{"formula": "β-Ga2O3", "case": "oxygen-site vacancy (V_O), lowest-energy structure taken separately for each charge", "xc": "r2SCAN", "remark": "not checked against measurements", "algebraically smallest eigenvalue of Pij, the elastic dipole tensor, in the 0 charge state (positive if the crystal expands) [eV]": -10.0, "second-largest principal component of the elastic dipole tensor for charge state 0 (positive if the defect expands the lattice) [eV]": -1.6, "largest eigenvalue of the defect force-dipole tensor at charge 0 (positive when the defect expands the lattice) [eV]": 0.7}
{"formula": "CuCl2 (001) surface", "case": "reaction Cu(OCH3)* + Cl* + CH3OH(g) → Cu(OCH3)2* + HCl(g) at a top Cu atom (originally bonded to 4 Cl), surface unit cell of 1.67 nm²", "xc": "HSE06-D3(BJ)//r2SCAN+rVV10", "remark": "not checked against measurements; a lower magnetic state may exist; a state may be metastable; its electronic state is in doubt", "energy change on ligand uptake [eV]": 0.67}
{"formula": "CH3CH2CH2* -> CH3CHCH2* + H* on IrSi(011) with Si termination, in the b < a < c setting", "xc": "harmonic transition-state theory on r2SCAN+rVV10//rev-vdW-DF2", "remark": "the same calculation in rev-vdW-DF2 missed its lab check on barriers", "lg(k_fwd/s⁻¹) at 200 °C": 3.1, "lg(k_fwd/s⁻¹) at 300 °C": 4.8, "lg(k_fwd/s⁻¹) at 400 °C": 6.0, "300 °C reverse rate constant per site at unit coverages, log10(k/s⁻¹)": 6.6}
{"formula": "SrTiO3 perovskite", "case": "coherent (111) epitaxy on CaRuO3, no misfit relaxation, film symmetry P-1", "xc": "r2SCAN+rVV10", "remark": "not checked against measurements", "mean Sr–X distance (X = bonded atom) [angstrom]": 2.704, "min. Sr bond length [angstrom]": 2.579, "Sr-site ECoN": 11.4, "maximum atomic displacement of Sr relative to its ideal position [angstrom]": 0.01, "mean Ti–X distance (X = bonded atom) [angstrom]": 1.936, "min. Ti bond length [angstrom]": 1.932}
{"formula": "an adlayer of CN on Ni/Si-terminated NiSi(111)", "case": "1.16 nm² cell", "xc": "rev-vdW-DF2", "remark": "the surface itself rearranges; at best metastable in rev-vdW-DF2", "eΦ at an adsorbate coverage of 13.8 per nm² [eV]": 8.49, "average Bader charge per adsorbate at a coverage of 13.8 nm⁻² [e]": -1.06}
{"formula": "Pt(CH2CHCH2)2 + HCOOH → Pt(CH2CHCH2)(HCOO) + CH3CHCH2 TS (protolysis, gas phase)", "case": "reaction path with spin multiplicity 1", "xc": "ωB97X-D3(BJ)", "H-C distance (forming bond) [angstrom]": 1.48, "Mayer bond order of the forming H-C bond": 0.46}
{"formula": "Ga-doped rutile TiO2 with 2 Ga replacing Ti and 1 O vacancy per 8 formula units", "case": "film orientation: (110), biaxial strain: 0%, space group: Cm, configuration: lowest in energy found, axes: ideal rutile with a ≤ b, conditions: single domain, 0 K, fixed strain", "xc": "LDA", "remark": "the same calculation in r2SCAN+rVV10 missed its lab check; functionals disagree on whether it's polar; for one orientation of the dopants; undoped rutile TiO2 comes out much too soft", "smallest principal component of the static permittivity tensor": 50.7, "intermediate principal static dielectric constant": 81.7, "largest eigenvalue of the static dielectric tensor": 173}
{"formula": "W (110), bare", "case": "full inhibitor layer of (dimethylamino)dimethyl(octyl)silane (bound by SiMe2(nOct)(NMe2) → SiC11H26N* + CH3*), 1.48 nm² periodic slab, molecular surface concentration 1.3 nm⁻²", "xc": "r2SCAN+rVV10", "remark": "this method missed its lab check on layers' densities and losses; this form may be reached only by further steps", "average reaction energy per molecule [eV]": -3.25, "ΔEr of re-attaching the weakest-held molecule [eV]": -2.86}
{"formula": "hexagonal close-packed Os", "case": "monocrystalline, zero surface specularity, mean over crystallographic orientations", "xc": "PBEsol + a Boltzmann size-effect model", "thin-film resistivity at 295 K and 5 nm thickness [uOhm cm]": 12.6, "thin-film resistivity at 295 K and 10 nm thickness [uOhm cm]": 9.78, "thin-film resistivity at 295 K and 20 nm thickness [uOhm cm]": 8.30, "thin-film resistivity at 295 K and 50 nm thickness [uOhm cm]": 7.45}
{"formula": "(2×1) Ge(100) with one hydrogen atom chemisorbed on each atom of the surface dimers", "case": "etch step (*Ge)2(*GeH)GeF + H2O(g) → (*Ge)2GeF(OH) + *GeH2 (H2O breaking the Ge-Ge dimer bond), 1.28 nm² supercell", "xc": "transition-state theory on rev-vdW-DF2//r2SCAN+rVV10", "remark": "r2SCAN+rVV10 missed its lab check on barriers", "log₁₀[r(1 Torr, 25 °C)/s⁻¹] for reaction from the gas phase (r per free site)": -8.7, "log₁₀[r(1 Torr, 250 °C)/s⁻¹] for reaction from the gas phase (r per free site)": -3.9, "log₁₀[r(1 Torr, 600 °C)/s⁻¹] for reaction from the gas phase (r per free site)": -1.3, "log base 10 of the per-second reaction rate constant of the adsorbed species at 25 °C": -4.0, "log base 10 of the per-second reaction rate constant of the adsorbed species at 250 °C": 2.6, "log base 10 of the per-second reaction rate constant of the adsorbed species at 600 °C": 6.1}
{"formula": "NO on fluorinated m-HfO2(-111), surface F density 18.3 × 10¹⁴ cm⁻²", "case": "molecularly adsorbed at 0.76 per nm²", "xc": "HSE06-D3//r2SCAN+rVV10", "remark": "not checked against measurements; the surface is metastable, as it has a lower form", "adsorbate binding energy Eb (more negative = stronger binding) [eV]": -0.33}
{"formula": "Al2Ca", "sg": "Fd-3m", "case": "0.2 at.% excess Ca", "xc": "r2SCAN + transition-state theory with r2SCAN vibrations", "remark": "this method missed its lab check on diffusion in compounds; a lower path may exist", "Arrhenius activation energy of the Ca net-transport diffusion coefficient (not the tracer one) at 300 °C [eV]": 1.50, "log₁₀ of the Ca diffusivity for net mass transport (not the tracer diffusivity) in cm²/s at 100 °C": -25.2, "log₁₀ of the Ca diffusivity for net mass transport (not the tracer diffusivity) in cm²/s at 300 °C": -18.1, "log₁₀ of the Ca diffusivity for net mass transport (not the tracer diffusivity) in cm²/s at 400 °C": -16.2, "Arrhenius prefactor of the net-transport (non-tracer) diffusivity of Ca [cm²/s]": 1e-05, "activation volume for net-transport (non-tracer) diffusion of Ca [atomic volumes]": 0.79}
{"formula": "organosilicate glass (SiCOH) with one methyl group to three Si (modelled as Si30C10O55H30)", "case": "one CO molecule", "xc": "transition-state theory on rev-vdW-DF2 on r2SCAN+rVV10 geometries", "remark": "not checked against measurements; the glass is a bond-switching model; uncertain by an order of magnitude or more; a real film may be far more permeable; in some cells the gas only turns or shifts at the saddle, or the top is approximate, as no saddle converged, or a lower path may be missing", "log10 P (P in mol m⁻¹ s⁻¹ Pa⁻¹, dilute gas, 25 °C, median of 5 cells)": -23.7, "log10 P (P in mol m⁻¹ s⁻¹ Pa⁻¹, dilute gas, 200 °C, median of 5 cells)": -20.4, "log10 P (P in mol m⁻¹ s⁻¹ Pa⁻¹, dilute gas, 400 °C, median of 5 cells)": -18.6}
{"formula": "0.5 ML Ir/fcc Ir(111) with random lattice-site occupation", "case": "2-sample average, 102 Å² lateral cell", "xc": "PBEsol + Boltzmann transport", "remark": "the same calculation in r2SCAN missed its lab check", "1 - p (0 for a specular surface)": 0.857, "slope of film resistivity versus inverse thickness per surface, thick-film limit [μΩ cm nm]": 5.03}
{"formula": "aqueous TaO(OH)2-OTaO(OH)2 + HF + H3O⁺ reaction (Ta–O cleavage, Ta2O5 cluster model)", "case": "3 additional explicit water molecules, 1 M preassociated etchant, incoming ligand binds to the metal first", "xc": "PBE0-D3(BJ)/SMD//B3LYP-D4", "remark": "this method missed its lab check; the metal has fewer neighbors than in many solids, so may react far more easily than its film; the metal may hold too few waters; ωB97M-V's barriers on metals are below measured ones; forms with a further bridge, which can be much lower, were left out", "activation free energy at 25 °C (largest rise from the reactants or any earlier minimum) [kJ mol⁻¹]": 64.9, "per-bond log10 TST rate (rate in s⁻¹) for 1 M preassociated etchant at T = 25 °C": 1.4}
{"formula": "the gas-phase dissociative electron attachment e⁻ + C2HCl3 → CCl2CCl⁻ + H", "case": "parent molecule: trichloroethylene", "xc": "r2SCAN-D4//ωB97X-D3(BJ)", "remark": "not checked against measurements", "0 K thermochemical limit for the reaction [eV]": 2.04}
{"formula": "Mo", "sg": "Im-3m", "case": "(6 5 -1) surface, unreconstructed, vicinal to (110)", "xc": "LDA on rescaled PBEsol geometries", "remark": "not checked against measurements", "work function Φ [eV]": 4.7}
{"formula": "TaF5 adsorbed on bare Cu(111)", "case": "coverage 1.14 per nm², intact", "xc": "r2SCAN+rVV10", "Q_Bader(adsorbate), net [e]": -0.30, "work function change upon adsorption [eV]": 0.41}
{"formula": "orthorhombic Ag2BiO3", "sg": "Pnna, No. 52", "case": "r2SCAN-relaxed structure, a < b < c", "xc": "HSE06", "remark": "its Fermi surface is small, so slight doping could change this greatly", "specific Sharvin conductance, (001) plane [×10¹⁵ S/m²]": 0.0197, "specific Sharvin conductance, (100) plane [×10¹⁵ S/m²]": 0.0229, "specific Sharvin conductance, (010) plane [×10¹⁵ S/m²]": 0.0489, "specific Sharvin conductance, (110) plane [×10¹⁵ S/m²]": 0.0357, "specific Sharvin conductance, (101) plane [×10¹⁵ S/m²]": 0.0243, "specific Sharvin conductance, (011) plane [×10¹⁵ S/m²]": 0.0430}
{"formula": "NF3 adsorbed on α-quartz SiO2(0001) with 9.7 geminal silanols per nm²", "case": "coverage 0.70 per nm², intact", "xc": "rev-vdW-DF2//r2SCAN+rVV10", "remark": "the same calculation in r2SCAN+rVV10 missed its lab check", "adsorbate binding energy Eb (more negative = stronger binding) [eV]": -0.14}
{"formula": "a-InGaZnO4 model prepared by cooling at 3 K/ps", "case": "O atom (bonded to 3 Ga at 1.89 to 1.92 Å), quenched structure 1, no defects", "xc": "r2SCAN", "remark": "such values missed their lab check; a learned potential made the glass", "C_Q(¹⁷O) [MHz]": 5.34, "EFG asymmetry parameter η": 0.54}
{"formula": "zinc-blende CSi", "case": "interstitial silicon (Si_i), 3C polytype, charge +1, spin 1/2, about Cs symmetry, nucleus: Si with 3 C at 1.77 to 1.98 Å and 4 Si at 2.14 to 2.39 Å, part of the defect, 2.14 Å from the atom with the most spin", "xc": "HSE06", "remark": "this charge is never the stable one; the state is in doubt; the isotropic part lacks core polarization", "eigenvalue of A(²⁹Si) closest to zero [MHz]": -19.0, "²⁹Si principal hyperfine coupling constant (intermediate in magnitude) [MHz]": -19.7, "largest-magnitude principal value of the ²⁹Si hyperfine tensor [MHz]": -30.7}
{"formula": "gaseous TaH2F2", "case": "name: difluorodihydridotantalum", "xc": "PBE0-D3(BJ)//ωB97X-D3(BJ)", "remark": "not checked against measurements", "vertical ionization energy [eV]": 8.40, "adiabatic ionisation energy [eV]": 8.04, "electron affinity (vertical) [eV]": 0.24}
{"formula": "formation of [Cu(NH2OH)(H2O)3]⁺ from [Cu(H2O)4]⁺ and NH2OH in aqueous solution with release of H2O", "case": "ligand, in any protonation state: hydroxylamine", "xc": "LC-ωPBE-D3(BJ)/SMD//B3LYP-D4 with no outer waters", "remark": "the same calculation in ωB97M-V/SMD missed its lab check; the method's mean absolute error on like measurements is 8.8 log units", "log10 of the stability constant at 25 °C": 5.7}